Calculated properties

[PET-OMat-S (machine-learned potential)] UNi2Si2 (space group P4/nmm): bulk modulus = 147 GPa
[BEEF-vdW] Ti2Zr2O (space group No. 123): bulk modulus = 136 GPa
[DFT-HSE06] Sc4PbAsTe2 (space group P2/m): bulk modulus = 71 GPa
[MACE-MPA-0 (machine-learned potential)] HfSiGe2O8 (space group P-1), P-1 order with 50% unlike pairs: bulk modulus = 217 GPa